{"compound": "BeMgGeO4", "space_group": "I-4", "method": "DFT (r2SCAN)", "field gradient Vzz (Mg) [×10²¹ V/m²]": 2.39, "field gradient's asymmetry (Mg)": 0.00, "quadrupole coupling size (Mg) [MHz]": 11.5, "highest NQR line (Mg) [MHz]": 3.45, "field gradient Vzz (Be) [×10²¹ V/m²]": -0.025, "field gradient's asymmetry (Be)": 0.00}
{"compound": "LaErS3 (lanthanum erbium sulfide)", "space_group": "Pnma", "method": "DFT (r2SCAN)", "mean Bader basin volume (La) [Å³]": 20.6, "mean Bader basin volume (Er) [Å³]": 14.8, "mean Bader basin volume (S) [Å³]": 27.6}
{"compound": "Ba2Pu2O7 (barium plutonium oxide)", "space_group": "Imma", "method": "r2SCAN+U", "computed least direct gap [eV]": 1.34, "computed band gap with spin-orbit coupling [eV]": 1.34}
{"compound": "ordered Cs1.5K0.5Te", "space_group": "P-4m2", "method": "r2SCAN+rVV10", "volume [Å³/atom]": 55}
{"compound": "SrCa2MoO6 (strontium calcium molybdenum oxide)", "space_group": "P21/c", "method": "DFT (r2SCAN)", "distance to the next valence band [eV]": 0.00}
{"compound": "Cu2ZnO4 (copper zinc oxide)", "space_group": "P3m1", "method": "DFT (r2SCAN)", "net moment [μB/atom]": 0.2}
{"compound": "Na2MgNpS4 (sodium magnesium neptunium sulfide)", "space_group": "P2/m", "method": "DFT (r2SCAN)", "volume [Å³/atom]": 22}
{"compound": "BaCu2Te2 (barium copper telluride)", "space_group": "Pnma", "method": "r2SCAN+rVV10", "electron density of states mass [m_e]": 1.1, "effective density of conduction states at 300 K [per cm³]": 3e+19, "distance to the next conduction band [eV]": 0.00, "hole mass [m_e]": 0.46, "hole density of states mass [m_e]": 0.58, "effective density of valence states at 300 K [per cm³]": 1.1e+19}
{"compound": "IrLa6P2Se3", "space_group": "C2/m", "method": "r2SCAN+rVV10", "mean Bader charge (La) [e]": 1.62, "mean Bader charge (Ir) [e]": -1.89, "mean Bader charge (P) [e]": -1.82, "mean Bader charge (Se) [e]": -1.39}
{"compound": "Ga2Po5", "space_group": "I4/m", "method": "r2SCAN+rVV10", "mean electron mass [m_e]": 0.15}
{"compound": "Fe2Sr2P2N", "space_group": "C2/m", "method": "DFT (r2SCAN)", "mean Bader charge (Sr) [e]": 1.44, "mean Bader charge (Fe) [e]": 0.74, "mean Bader charge (P) [e]": -1.39, "mean Bader charge (N) [e]": -1.57}
{"compound": "Cu3Zn4Ga", "space_group": "Pmma", "method": "DFT (r2SCAN)", "absorption of a small sphere in water (400 to 700 nm) [μm²/μm³]": 9.5, "absorption of a small sphere in water (700 to 1350 nm) [μm²/μm³]": 3.6}
{"compound": "K2TlRuBr6", "space_group": "P-1", "method": "r2SCAN+rVV10 shifted to the HSE06 gap", "computed onset above band gap [eV]": 0.18, "onset of direct absorption at 10 per μm [eV]": 2.87, "direct absorption at 589 nm [per μm]": 6.8, "efficiency of an ideal solar cell 0.5 μm thick by direct absorption [%]": 16.0}
{"compound": "Sr2NiPt3Si4 (strontium nickel platinum silicide)", "space_group": "P-4m2", "method": "DFT (r2SCAN)", "width of hyperbolic range [eV]": 0.00, "mean interband ε2 from 800 to 2500 nm": 39}
{"compound": "BaMn2Ru4O11", "space_group": "C2/c", "system": "99Ru Mössbauer spectrum", "method": "DFT (r2SCAN)", "mean isomer shift against Ru metal [mm/s]": -0.41}
{"compound": "C14H20N2O10", "space_group": "P-1", "method": "r2SCAN+rVV10", "electrons per atom (filled shells, N 2p)": 3.3, "band centre from the valence band top (filled shells, N 2p) [eV]": -5.59}